DFT results

Calculations on the reaction O-H* + Hf(MeCp)2Me2 → O-Hf(MeCp)2Me* + CH4 (Hf(MeCp)2Me2 = dimethylbis(methylcyclopentadienyl)hafnium) on hydroxylated monoclinic ZrO2(-111), with 4.5 bridging OH per nm² (1.33 nm² cell) with r²SCAN+rVV10 yield a d_TS(H–C) of the bond formed in the reaction of 1.48 Å, a d_TS(Hf–O) of the bond formed in the reaction of 2.15 Å, a d_TS(O–H) of the bond cleaved in the reaction of 1.14 Å, a d_TS(Hf–C) of the bond cleaved in the reaction of 2.63 Å, a TS imaginary frequency (lower bound) of 828 cm⁻¹ and a zero-point vibrational energy (ZPVE) correction to the transition-state energy vs separated reactants of -0.03 eV.
With PBE0-D3(BJ)//ωB97X-D3(BJ) (ωB97X-V for some structures), we obtain for the gas-phase reaction of Ru(C6H6) with SiH2Cl2 giving the oxidative-addition product Ru(SiH2Cl)(C6H6)Cl (remark: the same calculation in ωB97M-V missed its lab check on transition metals' reaction enthalpies) a reaction enthalpy ΔH_r (298 K) of -199.3 kJ/mol.
Calculations on the aqueous-phase water attack that breaks the Si-O bond of the Si oxynitride model cluster Si(NH2)(OH)2-OSiH3 (neat H₂O, associative path, 3 added explicit H₂O) with ωB97M-V/SMD//B3LYP-D4 (remark: this method missed its lab check; probably overstates the barrier, as another protonated group would leave first) yield a Gibbs free energy of activation ΔG‡ at 25 °C for the greatest climb from the reactants or any previously reached minimum of 70.5 kJ/mol and a log10 of the reaction rate per bond in 1/s from the Eyring equation for pure water at 25 °C of 0.4.
Calculations on Ga_Si-C_i in diamond cubic elemental silicon (M_tot = 0 μ_B at q = +1, M_tot = 1 μ_B at q = 0, metastable state at q = 0) with HISS (remark: it has rearranged away from the named sites) yield a configuration coordinate displacement ΔQ for the +1/0 transition of 8.14 amu^½ Å and a largest shift in atomic position between the relaxed +1 and 0 charge states of 0.93 Å.
With r²SCAN, we obtain for Rb2Au3 (space group Immm) (r2SCAN structure, axes a < b < c) a mean Fermi velocity v_F of 10.1 ×10⁵ m/s.
With r²SCAN, we obtain for an O atom (of a hydroxyl; neighbours Zn at 2.00 Å (which has 4 O), Zn at 2.07 Å (4 O), In at 2.22 Å (5 O); H at 0.983 Å; 0.98 Å from the defect) at an O vacancy holding two H (charge +2; as one H on metal and a hydroxyl; the missing O was bonded to 1 In and 3 Zn; nearest metals Zn at 1.9 Å, Zn at 2.2 Å, In at 2.3 Å, Zn at 2.8 Å and Zn at 3.1 Å) in amorphous InZnO_x (In/Zn = 1/5) (remark: such values missed their lab check; a learned potential made the glass) a ¹⁷O quadrupolar coupling constant C_Q of -4.68 MHz and an EFG asymmetry parameter η of 0.46.
With r²SCAN, we obtain for wurtzite AlN with Mg on 8.33% of the cation sites and Ti on 8.33% of the cation sites ((0001) film at -3% biaxial strain, one quasi-random Al40Mg4Ti4N48 cell, single domain) (remark: not checked against measurements) a piezoelectric modulus e33 of 1.13 C m⁻², a piezoelectric modulus e31 of -0.74 C m⁻², a piezoelectric modulus e15 of -0.47 C m⁻² and an e31,f of -1.08 C m⁻².
Calculations on polar Pca2₁ HfO2 containing Sr on 3.12% of cation sites together with compensating O-site vacancies on 1.56% of O sites (fully relaxed, one Hf31SrO63 SQS, uniform switching through the tetragonal P4_2/nmc structure) with r²SCAN+rVV10 yield a mean anion–cation relative displacement of 0.535 Å and a path-averaged Z* per anion of -1.95 e.